First-principles data

When OsNb2 [P-3m1] is calculated with WC, the density of states within about 0.2 eV of the Fermi energy is 0.446 states/eV per atom.

When Mo3CrZrTa [R3m] is calculated with HISS (remark: doubtful: the average over energy may be far from the value at the Fermi level itself, and can even change the other way), the density of states within about 0.2 eV of the Fermi energy is 0.378 states/eV per atom.

When SnAg5 [P-62m] is calculated with HSEsol, the density of states within about 0.2 eV of the Fermi energy is 0.263 states/eV per atom.

When Sc3Pb [P63/mmc] is calculated with r²SCAN+rVV10, the density of states within about 0.2 eV of the Fermi energy is 1.783 states/eV per atom.

We ran hybrid DFT (HSE06) on CaPb2SbBr2Cl [P4/mmm] and found that its density of states within about 0.2 eV of the Fermi energy is 0.079 states/eV per atom.

When CoNb4 [I4/m] (lattice parameters set to Nb4Rh values) is calculated with hybrid DFT (HSE06), the density of states within about 0.2 eV of the Fermi energy is 0.554 states/eV per atom.

When SnAlCu [F-43m] is calculated with DFT (r2SCAN), the density of states within about 0.2 eV of the Fermi energy is 0.277 states/eV per atom, the mean Fermi velocity ⟨vF⟩ is 10.71 10⁵ m/s, the direction-averaged Drude plasma frequency is 6.805 eV and the (ρλ)_avg over directions is 12.07 10⁻¹⁶ Ω m².

We ran r²SCAN+SOC on La3Zn2Ga [P4/mmm] (+0.75% biaxial strain in the (100) plane) and found that its density of states within about 0.2 eV of the Fermi energy is 1.031 states/eV per atom, its strain-induced change in total energy is 0.565 meV/atom and its ⟨σ∥⟩ (tension positive) is 0.489 GPa.

When Au2ZrMg [P6_3/mmc] is calculated with r²SCAN+SOC, the density of states within about 0.2 eV of the Fermi energy is 0.403 states/eV per atom.

When Pt2HfTe6 [R-3] is calculated with vdW-DF3-opt2 (remark: doubtful: it relaxed to a cell whose proportions differ from the given one's by over 8%), the density of states within about 0.2 eV of the Fermi energy is 0.395 states/eV per atom.

When Zr2HfN [C2] is calculated with hybrid DFT (HSE06), the density of states within about 0.2 eV of the Fermi energy is 0.232 states/eV per atom.

When IrTi [Cmcm] is calculated with HISS, the density of states within about 0.2 eV of the Fermi energy is 0.242 states/eV per atom and the structural energy difference relative to the Cmmm form is 15.64 meV/atom.

We ran hybrid DFT (HSE06) on VWSi2C4 [P3m1] (on the lattice of NbWSi2C4) and found that its density of states within about 0.2 eV of the Fermi energy is 0.240 states/eV per atom.

When InZr2N MAX phase (+1.5% [0001] uniaxial strain) is calculated with WC, the density of states within about 0.2 eV of the Fermi energy is 0.402 states/eV per atom.

When InScN [R-3m] is calculated with WC, the density of states within about 0.2 eV of the Fermi energy is 0.300 states/eV per atom.

When SnGe5Pb2 [R3m] is calculated with optB88-vdW, the density of states within about 0.2 eV of the Fermi energy is 0.328 states/eV per atom.

We ran DFT (PBEsol) on InSc2YN [P4/mmm] (-0.75% [110] uniaxial strain) and found that its density of states within about 0.2 eV of the Fermi energy is 0.455 states/eV per atom, its strain-induced change in total energy is 0.727 meV/atom and its uniaxial tensile stress (negative in compression) is -1.688 GPa.

When Zr2VS3Se3 [P3m1] is calculated with DFT (PBEsol), the density of states within about 0.2 eV of the Fermi energy is 0.338 states/eV per atom, the spin polarisation in the vicinity of the Fermi level is 79.42 % and the maximum site-projected spin moment is 1.547 μ_B.

When CrB-type NbB [Cmcm] is calculated with DFT (r2SCAN), the density of states within about 0.2 eV of the Fermi energy is 0.231 states/eV per atom, the mean Fermi velocity ⟨vF⟩ is 6.121 10⁵ m/s, the direction-averaged Drude plasma frequency is 4.934 eV and the (ρλ)_avg over directions is 14.09 10⁻¹⁶ Ω m².

When VHfS2Te2 [P-6m2] (lattice parameters set to HfMoS2Te2 values) is calculated with hybrid DFT (HSE06), the density of states within about 0.2 eV of the Fermi energy is 0.217 states/eV per atom, the spin polarisation in the vicinity of the Fermi level is -41.53 % and the maximum site-projected spin moment is 1.532 μ_B.

When CuZnAs [P63mc] (+1.6% biaxial strain in the (11-20) plane) is calculated with r²SCAN+D4, the density of states within about 0.2 eV of the Fermi energy is 0.058 states/eV per atom.

When NaCl-type AlAs is calculated with hybrid DFT (HSE06), the density of states within about 0.2 eV of the Fermi energy is 0.306 states/eV per atom and the mean Fermi velocity ⟨vF⟩ is 8.664 10⁵ m/s.

When D0a Ni3Ta is calculated with WC, the density of states within about 0.2 eV of the Fermi energy is 0.619 states/eV per atom.

We ran hybrid DFT (HSE06) on Heusler SnPd2Sc [Fm-3m] and found that its density of states within about 0.2 eV of the Fermi energy is 0.359 states/eV per atom and its mean Fermi velocity ⟨vF⟩ is 6.653 10⁵ m/s.

We ran hybrid DFT (HSE06) on NiCu3Al4 [P4/mmm] and found that its density of states within about 0.2 eV of the Fermi energy is 0.164 states/eV per atom.

When TiTaB4 [P6/mmm] is calculated with DFT (LDA), the density of states within about 0.2 eV of the Fermi energy is 0.223 states/eV per atom.

When Ga2AlNAs2 [P3m1] is calculated with DFT (r2SCAN), the density of states within about 0.2 eV of the Fermi energy is 0.078 states/eV per atom.

When CsCl-type FeSi is calculated with GW (G0W0@PBEsol), the density of states within about 0.2 eV of the Fermi energy is 0.085 states/eV per atom.

When AlCuNiZr [F-43m] (-0.75% (001) biaxial strain) is calculated with hybrid DFT (HSE06), the density of states within about 0.2 eV of the Fermi energy is 0.280 states/eV per atom, the mean Fermi velocity ⟨vF⟩ is 5.082 10⁵ m/s, the strain-induced change in total energy is 0.991 meV/atom and the ⟨σ∥⟩ (tension positive) is -1.438 GPa.

We ran DFT (r2SCAN) on Ag3Sc2Mg2 [R-3m] and found that its density of states within about 0.2 eV of the Fermi energy is 0.505 states/eV per atom.

When CdAlB4 [P6/mmm] is calculated with hybrid DFT (HSE06), the density of states within about 0.2 eV of the Fermi energy is 0.129 states/eV per atom.

We ran HSEsol on Ba2Zn2SiAl [P-6m2] (lattice parameters set to Ba2Zn2SiSn values) and found that its density of states within about 0.2 eV of the Fermi energy is 0.528 states/eV per atom.